DFT results

amorphous InGaZnO4 (cooled at 270 K/ps), O atom (bonded to 2 In and 1 Ga at 1.87 to 2.20 Å), defect-free, quenched sample 2; LAK on r2SCAN geometries (remark: such values missed their lab check; a learned potential made the glass); ¹⁷O quadrupolar coupling constant C_Q: 5.53 MHz